First-principles data

Crystal & Space group & System & Theory & Remark & Result \\
\hline
gaseous SiEt2Cl2 & - & name: dichlorodiethylsilane & r2SCAN-D4//ωB97X-D3(BJ) & not checked against measurements; the ion is at best metastable & vertical photodetachment energy of the anion 2.20 eV \\
initially bare Al(110), after adsorbing 2.2 Cl per nm² & - & reaction 1/2 Cl2(g) → Cl(surface), 0.90 nm² cell & rev-vdW-DF2//r2SCAN+rVV10 & r2SCAN+rVV10 missed its lab check & mean differential reaction energy over the range from zero to this coverage -2.35 eV; average reaction energy from 1.1 per nm² to this coverage -2.33 eV \\
Mg2Cu3Si & P63/mmc & r2SCAN structure & HSE06 + Boltzmann transport with a constant mean free path & not checked against measurements & Δρ$_{⊥}$/ρ$_{0}$ (orbital, averaged over three axes, Bλ = 100 T·nm) 2.1 %; Δρ$_{⊥}$/ρ$_{0}$ (orbital, averaged over three axes, Bλ = 1000 T·nm) 50 %; longitudinal Lorentz-force magnetoresistance Δρ/ρ$_{0}$ (three-axis mean, B × mean free path = 100 T nm) 0.75 %; longitudinal Lorentz-force magnetoresistance Δρ/ρ$_{0}$ (three-axis mean, B × mean free path = 1000 T nm) 19 % \\
a-Ga-Zn-O (cation ratio Ga:Zn = 1:1) & - & metal atom (of those within 4 Å) whose 1s level changes most at interstitial H (charge +1) & LAK on r2SCAN geometries & such values missed their lab check; a learned potential made the glass; some sites include a lasting rearrangement of the glass & ⁷¹Ga nuclear quadrupole coupling constant C_Q (mean absolute value, 5 sites with Ga in that position) 15.9 MHz; magnitude of the weakest ⁷¹Ga NMR quadrupolar coupling C_Q among 5 such Ga sites 4.7 MHz; maximum magnitude of C_Q(⁷¹Ga) over 5 such Ga sites 25.2 MHz; 1σ spread in the absolute ⁷¹Ga quadrupole coupling constant C_Q across 5 sites where the atom is Ga 7.9 MHz \\
hydroxylated monoclinic HfO2(-111), with 2.3 terminal OH and 2.3 bridging OH per nm² & - & Cl atom (in Cl3Zr; bonded to Zr, and to Hf of the surface; Cl-Zr 2.53 Å, Cl-surface Hf 2.69 Å) of the adsorbed product of the step O-H* + ZrCl4 → O-ZrCl3* + HCl, coverage 0.76 per nm² & HSE06 ΔSCF on r2SCAN+rVV10 geometries & not checked against measurements; the product may have lower forms & Cl 2p3/2 XPS chemical shift referenced to the Cl atom bonded to Zr in the free ZrCl$_{4}$ molecule -2.11 eV \\
single H$_{2}$ molecule in an interstitial position in amorphous 1:5 Ga-Zn oxide & - & - & HISS & a learned potential made the glass; not checked against measurements & σ of the lowest single-step E$_{a}$ over void-adjacent sites (H$_{2}$ → M–H + O–H, q = 0) 0.25 eV; scatter (one standard deviation) among sites beside voids of the barrier for the easiest single jump of H$_{2}$ to another position in charge state 0 0.32 eV \\
the gas-phase reaction Hf(MeCp)2(CH3)2 + SiH3NHSiH3 → Hf(N(SiH3)2)(MeCp)(CH3)2 + MeCpH & - & second reactant: a molecular model of an imide bridge; surface modeled: silicon nitride; MeCpH: 1-methylcyclopentadiene & ωB97X-D3(BJ) & - & interatomic distance R(Hf-N) of the newly created bond in the first product 2.07 Å; Mayer bond order of the new Hf-N bond in the first product 0.86; Hirshfeld charge q(Hf) in the first product 0.65 e; interatomic distance R(H-C) of the newly created bond in the second product 1.11 Å; Mayer bond order of the new H-C bond in the second product 0.92 \\
gas-phase ion-pair formation e⁻ + SnMe(OH)2 → Sn(OH)2⁻ + CH3⁺ + e⁻ & - & - & B2GP-PLYP-D3(BJ)//ωB97X-D3(BJ) & not checked against measurements & thermochemical reaction threshold ΔE(0 K) 9.97 eV \\
non-crystalline In–Ga–Zn oxide with [In]:[Ga]:[Zn] = 10:1:1 & - & O atom (bonded to 3 In and 1 Zn; 3.98 Å from the defect) at an O vacancy holding two H (charge 0; as two H on metals; the missing O was bonded to 3 In and 1 Zn; nearest metals In at 2.1 Å, In at 2.2 Å, Zn at 2.3 Å, In at 3.1 Å and In at 3.2 Å) & r²SCAN & not checked against measurements; a learned potential made the glass; with the core hole its sign may differ & initial-state ΔBE(O 1s) vs. the O mean in the defect-free film 0.44 eV; initial-state contribution to the O 1s binding energy shift, referenced to the same atom with no defect present 0.26 eV \\
coherently strained Fe on Re(0001) & - & 3 monolayers & r2SCAN+rVV10 & - & work function Φ 4.46 eV; d$_{min}$(first layer–Re_sub) 2.64 Å; average Bader charge of the first-layer atoms 0.13 e; layer-resolved Hirshfeld spin moment per atom of the top layer, absolute value 3.09 Bohr magnetons; first moment of the top layer's d-projected DOS relative to E$_{F}$ -1.29 eV \\
hcp Ru (10$\bar{1}$1)[1$\bar{2}$10] symmetrical tilt grain boundary containing Sc & - & substituting for Ru, 2.53 solute atoms per nm² & r²SCAN & - & minimum Sc-Ru internuclear distance 2.65 Å; Bader charge on the scandium solute 1.51 e; expansion normal to the boundary relative to the clean boundary 0.08 Å \\
SiH$_{3}$I on Si-terminated Mo$_{3}$Si(110) & - & - & RPBE//rev-vdW-DF2 & the same calculation in rev-vdW-DF2 missed its lab check on binding energies; some starts fell apart, so it may be short-lived & Gibbs adsorption energy within the harmonic approximation at 200 °C and 10 Pa 0.34 eV; Gibbs adsorption energy within the harmonic approximation at 300 °C and 10 Pa 0.60 eV; Gibbs adsorption energy within the harmonic approximation at 400 °C and 10 Pa 0.86 eV \\